Compound	System	Functional	Remark	Result
one Nb atom on free-standing monolayer 1H-TaS2 with O in place of one S of the upper face	where it lands from below	rev-vdW-DF2	the same calculation in r2SCAN+rVV10 missed its lab check	height above the mid-plane of the sheet -2.26 Å
one bismuth atom on an unsupported 1H-MoS2 monolayer with two neighbouring sulfur vacancies on the upper side	at the transition state for passing through	r²SCAN+rVV10	-	height above the mid-plane of the sheet -1.27 Å; electrons lost by Bi according to Bader charge analysis 0.73 e; local magnetic moment on the Bi atom from Hirshfeld partitioning 0.11 μB; net magnetic moment (spin) 1 μB; d_min(Bi–S) 2.47 Å; d_min(Bi–Mo) 2.69 Å
one Au atom on free-standing monolayer 1H-WSe2 with a vacancy of one W and three of its Se neighbours (cut from the upper face)	at its deepest site	r²SCAN+rVV10	-	height above the mid-plane of the sheet -0.47 Å; electrons lost by Au according to Bader charge analysis -0.22 e; local magnetic moment on the Au atom from Hirshfeld partitioning 0.03 μB; net magnetic moment (spin) 1 μB; d_min(Au–Se) 2.48 Å; d_min(Au–W) 2.94 Å
one Ir atom on free-standing monolayer h-BN with a 21.8° tilt boundary of pentagons and heptagons, with N-N bonds	at its deepest site	r²SCAN+rVV10	-	height above the mid-plane of the sheet 1.97 Å; electrons lost by Ir according to Bader charge analysis 0.50 e; local magnetic moment on the Ir atom from Hirshfeld partitioning 0.68 μB; net magnetic moment (spin) 1 μB; d_min(Ir–N) 1.86 Å
Sc single atom + 21.8° 5/7 tilt GB (B-B bonds) in free-standing h-BN monolayer	where it lands from above	r²SCAN+rVV10	this method missed its lab check	height above the mid-plane of the sheet 2.01 Å
Bi adatom on a free-standing 1H-WSe2 monolayer containing a single top-layer Se vacancy	where it lands from below	r²SCAN+rVV10	this method missed its lab check	height above the mid-plane of the sheet -4.85 Å
Mn adatom on free-standing O-doped 1H-MoTe2 monolayer (one upper-face Te replaced by O)	at its deepest site	r²SCAN+rVV10	-	height above the mid-plane of the sheet 1.22 Å; electrons lost by Mn according to Bader charge analysis 0.78 e; local magnetic moment on the Mn atom from Hirshfeld partitioning 3.29 μB; net magnetic moment (spin) 3 μB; d_min(Mn–O) 1.81 Å; d_min(Mn–Mo) 2.39 Å
Y adatom on a free-standing 1H-MoSe2 monolayer containing a single top-layer Se vacancy	where it lands from below	r²SCAN+rVV10	this method missed its lab check	height above the mid-plane of the sheet -3.36 Å
Ir adatom on free-standing O-doped 1H-MoSe2 monolayer (one upper-face Se replaced by O)	where it lands from below	r²SCAN+rVV10	this method missed its lab check	height above the mid-plane of the sheet -2.71 Å
one Bi atom on free-standing monolayer 1T-ZrS2 with one S vacancy in the upper face	where it lands from below	r²SCAN+rVV10	this method missed its lab check	height above the mid-plane of the sheet -2.17 Å
single Mn atom on Se-deficient freestanding monolayer InSe, one Se atom removed from the top surface	where it lands from below	r²SCAN+rVV10	this method missed its lab check	height above the mid-plane of the sheet -4.09 Å
one Ni atom on free-standing monolayer 1H-WSe2 with O in place of one Se of the upper face	at the transition state for passing through	r²SCAN+rVV10	-	height above the mid-plane of the sheet 0.00 Å; electrons lost by Ni according to Bader charge analysis 0.04 e; local magnetic moment on the Ni atom from Hirshfeld partitioning 0.00 μB; net magnetic moment (spin) 0 μB; d_min(Ni–W) 2.23 Å; d_min(Ni–Se) 2.48 Å
Zn/1T-ZrS2 monolayer with one upper-face S monovacancy (one Zn atom, no substrate)	at the transition state for passing through	r²SCAN+rVV10	-	height above the mid-plane of the sheet -0.28 Å; electrons lost by Zn according to Bader charge analysis -0.02 e; local magnetic moment on the Zn atom from Hirshfeld partitioning 0.00 μB; net magnetic moment (spin) 0 μB; d_min(Zn–S) 2.40 Å; d_min(Zn–Zr) 2.56 Å
one Zr atom on free-standing monolayer 1H-MoS2 with O in place of one S of the upper face	at the transition state for passing through	r²SCAN+rVV10	-	height above the mid-plane of the sheet -0.82 Å; electrons lost by Zr according to Bader charge analysis 1.82 e; local magnetic moment on the Zr atom from Hirshfeld partitioning 0.00 μB; net magnetic moment (spin) 0 μB; d_min(Zr–O) 2.03 Å; d_min(Zr–S) 2.36 Å
one sodium atom on an unsupported 1H-WSe2 monolayer with two neighbouring selenium vacancies on the upper side	where it lands from below	r²SCAN+rVV10	this method missed its lab check	height above the mid-plane of the sheet -3.80 Å
one Co atom on free-standing monolayer 1H-WSe2 with a vacancy of one W and three of its Se neighbours (cut from the upper face)	at the transition state for passing through	r²SCAN+rVV10	-	height above the mid-plane of the sheet -0.12 Å; electrons lost by Co according to Bader charge analysis 0.38 e; local magnetic moment on the Co atom from Hirshfeld partitioning 1.88 μB; net magnetic moment (spin) 3 μB; d_min(Co–Se) 2.33 Å; d_min(Co–W) 2.86 Å
one Mn atom on free-standing monolayer 1T-SnS2 with one S vacancy in the upper face	at its deepest site	r²SCAN+rVV10	a lower state that displaces an atom of the sheet isn't counted	height above the mid-plane of the sheet -0.69 Å; electrons lost by Mn according to Bader charge analysis 1.19 e; local magnetic moment on the Mn atom from Hirshfeld partitioning 4.34 μB; net magnetic moment (spin) 5 μB; d_min(Mn–S) 2.37 Å
single Ag atom on S-deficient freestanding monolayer GaS, one S atom removed from the top surface	where it lands from above	r²SCAN+rVV10	this method missed its lab check	height above the mid-plane of the sheet 2.63 Å
one Ir atom on free-standing monolayer 1H-WS2 with one S vacancy in the upper face	where it lands from below	r²SCAN+rVV10	this method missed its lab check	height above the mid-plane of the sheet -2.65 Å
Li/1T-HfSe2 monolayer with one upper-face Se monovacancy (one Li atom, no substrate)	where it lands from above	r²SCAN+rVV10	this method missed its lab check	height above the mid-plane of the sheet 2.33 Å
Mo adatom on free-standing O-doped 1H-TaS2 monolayer (one upper-face S replaced by O)	where it lands from below	rev-vdW-DF2	the same calculation in r2SCAN+rVV10 missed its lab check	height above the mid-plane of the sheet -2.00 Å
one Ir atom on free-standing monolayer 1H-MoS2 with one S vacancy in the upper face, at 6% biaxial tension	at the transition state for passing through	r²SCAN+rVV10	-	height above the mid-plane of the sheet -0.65 Å; electrons lost by Ir according to Bader charge analysis -0.13 e; local magnetic moment on the Ir atom from Hirshfeld partitioning 0.05 μB; net magnetic moment (spin) 1 μB; d_min(Ir–S) 2.22 Å; d_min(Ir–Mo) 2.45 Å
Sb adatom on free-standing O-doped 1H-WSe2 monolayer (one upper-face Se replaced by O)	where it lands from below	r²SCAN+rVV10	this method missed its lab check	height above the mid-plane of the sheet -4.85 Å
Ir/1T-ZrS2 monolayer with one upper-face S monovacancy (one Ir atom, no substrate)	where it lands from above	r²SCAN+rVV10	this method missed its lab check	height above the mid-plane of the sheet 1.57 Å
Sb single atom + 21.8° 5/7 tilt GB (N-N bonds) in free-standing h-BN monolayer	at the transition state for passing through	r²SCAN+rVV10	-	height above the mid-plane of the sheet -0.12 Å; electrons lost by Sb according to Bader charge analysis 1.50 e; local magnetic moment on the Sb atom from Hirshfeld partitioning 0.54 μB; net magnetic moment (spin) 1 μB; d_min(Sb–N) 1.99 Å; d_min(Sb–B) 2.09 Å
Ti adatom on free-standing O-doped 1H-WSe2 monolayer (one upper-face Se replaced by O)	where it lands from above	r²SCAN+rVV10	this method missed its lab check	height above the mid-plane of the sheet 2.15 Å
one calcium atom on an unsupported 1H-MoS2 monolayer with two neighbouring sulfur vacancies on the upper side	where it lands from below	r²SCAN+rVV10	this method missed its lab check	height above the mid-plane of the sheet -3.25 Å
Ir/1T-HfS2 monolayer with one upper-face S monovacancy (one Ir atom, no substrate)	where it lands from below	r²SCAN+rVV10	this method missed its lab check	height above the mid-plane of the sheet -1.33 Å
Zr adatom on a free-standing 1H-NbS2 monolayer containing a single top-layer S vacancy	where it lands from below	rev-vdW-DF2	the same calculation in r2SCAN+rVV10 missed its lab check	height above the mid-plane of the sheet -2.53 Å
Co single atom on defective free-standing 1H-WS2 monolayer with a four-atom vacancy (1 W + 3 neighbouring S) cut from the upper side	at the transition state for passing through	r²SCAN+rVV10	-	height above the mid-plane of the sheet -0.40 Å; electrons lost by Co according to Bader charge analysis 0.46 e; local magnetic moment on the Co atom from Hirshfeld partitioning 1.57 μB; net magnetic moment (spin) 3 μB; d_min(Co–S) 2.19 Å; d_min(Co–W) 2.90 Å
Au adatom on free-standing O-doped 1H-MoSe2 monolayer (one upper-face Se replaced by O)	where it lands from below	r²SCAN+rVV10	this method missed its lab check	height above the mid-plane of the sheet -3.71 Å
Pd single atom + 21.8° 5/7 tilt GB (B-B bonds) in free-standing h-BN monolayer	where it lands from above	r²SCAN+rVV10	this method missed its lab check	height above the mid-plane of the sheet 2.15 Å